PBE+D3(BJ) predicts that a sheet of Mo2S3Se [Pmn21] (1 layer) (remark: doubtful) has a valence band maximum below the vacuum level of 5.93 eV. PBEsol gives L10 PtMn a density of states within about 0.4 eV of the Fermi energy of 0.600 states/eV per atom and a largest local spin magnetic moment μ_spin of 3.419 μ_B. In experiments on it, the ordered moment is 4.3 μB (for Mn, neutron diffraction).